{"compound": "Na2Pb2Ge2O7", "space_group": "P-3, trigonal", "system": "(0001) surface plane", "method": "r2SCAN meta-GGA", "surface energy [J/m2]": 0.35}
{"compound": "AgGaTe2", "space_group": "I-42d", "system": "(101) surface", "method": "r²SCAN+rVV10", "surface energy [J/m2]": 0.44}
{"compound": "Li2MgHfO4", "space_group": "I-4m2, tetragonal", "system": "(100) surface plane", "method": "r2SCAN meta-GGA", "surface energy [J/m2]": 1.09}
{"compound": "CaAuAs", "space_group": "P63/mmc, hexagonal", "system": "(10-12) surface plane", "method": "r²SCAN+rVV10", "surface energy [J/m2]": 0.90}